formula & space group & method & result \\
\hline
tetragonal F6 Ga2 Li1 & #136 & G0W0 from r2SCAN & narrowing of the bands at the Fermi level by G0W0 from r2SCAN 0.00 %; occupied bandwidth by G0W0 from r2SCAN 2.06 eV; quasiparticle weight Z at the Fermi level by G0W0 from r2SCAN 0.57 \\
cubic La4 O19 Re6 & #197 & r²SCAN & largest atomic moment 0.37 μB; magnetisation 0.00 T; size of the spin polarisation at Fermi level 0.00 %; lead of parallel spins over the best other order -6 meV per magnetic atom \\